## adsorbed SiH3 on Mo(110) with preadsorbed O at 10.7 atoms/nm², lateral cell area: 1.12 nm²
rev-vdW-DF2 results
remark: the layer rearranges into a higher form than its reference, and a lower one may exist; an adsorbed state may be short-lived; the layer has a lower arrangement that the search missed
shortest Si–Mo bond length between adsorbate and surface: 2.51 angstrom
shortest H–Mo bond length between adsorbate and surface: 1.91 angstrom
longest intra-adsorbate Si-H bond length: 1.80 angstrom

## BaMg4Si3 (No. 123), r2SCAN-relaxed structure
PBEsol + Boltzmann transport with a constant mean free path results
remark: the same calculation in r2SCAN missed its lab check
ordinary RH (B ∥ a, B → 0, 295 K): 36.2 ×10⁻¹⁰ m³/C
low-field ordinary RH (295 K, H ∥ c): 6.33 ×10⁻¹⁰ m³/C
orientationally averaged weak-field ordinary Hall coefficient at 295 K: 26.2 ×10⁻¹⁰ m³/C

## free pair of neutral sulfur and argon atoms, lowest-lying state found, measured from the free-atom dissociation limit
scalar-relativistic ωB97M-V results
remark: not checked against measurements
interaction energy at a separation of 0.45 Å: 939.6 eV
interaction energy at a separation of 0.5 Å: 704.8 eV
interaction energy at a separation of 0.6 Å: 428.6 eV
interaction energy at a separation of 0.7 Å: 282.8 eV
interaction energy at a separation of 0.8 Å: 192.5 eV
interaction energy at a separation of 0.9 Å: 128.3 eV

## Ti-substituted Si site in an a-SiO2 stack with Ru(0001) electrodes on both sides and 1.1 more O per square nanometre, distance 2.6 Å to the electrode's outermost atomic plane, interface 1, bonds to 4 O, 10.5×10¹³ cm⁻²
HSE results
remark: one site in one model; another form of the defect shifts it differently; run without spin; only its sign was checked against measurements
change in n-type Schottky barrier height, ΔSBH_n (positive with rising EWF): 0.24 eV

## polar o-ZrO2 with 12.5% of the cations replaced by Tm and 3.12% of the O sites left vacant as compensation, zero stress, one Zr28Tm4O62 special quasirandom structure (SQS)
r2SCAN+rVV10 results
average transverse effective charge Z*T of Tm: 3.91 e
average transverse effective charge Z*T of Zr: 5.33 e
average transverse effective charge Z*T of O: -2.66 e

## beta-Ga2O3 (No. 12), N_i, charge +2, spin 1/2, about C1 symmetry, nucleus: Ga with 6 O at 1.89 to 2.21 Å, 2.78 Å from the atom with the most spin
r2SCAN on HSE06 geometries results
nuclear quadrupole coupling constant (NQCC) of gallium-69: 19.4 MHz
N↑ − N↓ in the atom's Voronoi cell: 0.005 electrons

## H adsorbed on clean Si(111)-2×2 (adatom and rest-atom structure), 2.6 atoms/nm², A = 1.53 nm² per surface cell
r2SCAN+rVV10 results
remark: a rebuilt layer, which a real surface needn't reach; this method missed its lab check on level shifts
vacuum potential energy step change from the unmodified surface, relative to the deep-slab potential: -0.23 eV

## Ru(0001) slab with an ordered (2×2) overlayer of O adatoms in threefold hcp positions (¼ monolayer), surface Ru atom (bonded to 9 Ru, and to Cl and Si of the adsorbate; 1.2 Å below the adsorbate-free surface's top heavy atom) beside reacted SiH3Cl (split into ClHSi (on O and Ru) and 2 × H (on Ru)), surface concentration Γ = 0.99 nm⁻²
r2SCAN on r2SCAN+rVV10 geometries results
remark: other products may be lower
ground-state partial charge on Ru from Bader analysis: 0.10 e
QTAIM charge of Ru in the presence of the core hole, including the hole's charge: -0.19 e

## MoCl5 adsorbed on TiN(111), with a full layer of O in the places of the next N, and H on one O in three, coverage 1.08 per nm², intact
r2SCAN+rVV10 results
remark: an idealized termination; a bond of the surface opens
shortest bond from adsorbate Mo to surface Ti: 3.08 angstrom
shortest bond from adsorbate Cl to surface Ti: 2.39 angstrom
shortest bond from adsorbate Mo to surface H: 1.74 angstrom
smallest H-acceptor separation among surface-donated O-H···Cl hydrogen bonds: 2.19 angstrom
largest change in Mo-Cl bond length on adsorption: 0.343 angstrom

## bare InP(110), O atom (bonded to C, and to In of the surface) of intact adsorbed acetic acid, coverage 0.68 per nm²
PBEsol ΔSCF on r2SCAN+rVV10 geometries results
remark: its lab check passed, but had no case like this; less sure, as electrons probably drifted into a level that the hole pulls down
O 1s XPS peak position on a binding-energy scale zeroed at the adsorbate-free surface's vacuum level and calibrated with one measured line: 537.56 eV

## a-SiO2 surface terminated by 4.1 Si-CH3 nm⁻², reaction Mo(CO)6 → Mo(CO)5* + CO, lateral cell area 1.45 nm², under 10 Pa of gas
transition-state theory on ωB97M-V//r2SCAN+rVV10 results
remark: r2SCAN+rVV10 missed its lab check on sticking probabilities; may include the release of crowding strain; one patch of a glass that a learned potential made; the slab may have a lower form
log10 of the net rate per site in s⁻¹ at 150 °C, for this reaction in the absence of competing ones: -7.7
log10 of the net rate per site in s⁻¹ at 250 °C, for this reaction in the absence of competing ones: -6.1
log10 of the net rate per site in s⁻¹ at 350 °C, for this reaction in the absence of competing ones: -4.9
log10 of the net rate per site in s⁻¹ at 450 °C, for this reaction in the absence of competing ones: -4.1

## non-crystalline In–Ga–Zn oxide with [In]:[Ga]:[Zn] = 4:1:1, In atom (neighbours O at 2.12, 2.14, 2.15 and 2.15 Å; H at 1.81 Å; nearest metal In at 3.17 Å; 1.81 Å from the defect) at interstitial H (charge -1; as H on metal; nearest metals In at 1.8 Å, In at 2.0 Å, In at 2.4 Å, In at 3.2 Å and In at 3.6 Å)
LAK ΔSCF on r2SCAN geometries results
remark: not checked against measurements; a learned potential made the glass; the structure isn't a minimum in HSE06; usually not the lowest form at this charge; includes a lasting rearrangement of the glass; without the cell's charged background, about 0.2 eV higher per unit of positive charge
In 3d binding energy relative to the average for indium in the defect-free film: 0.19 eV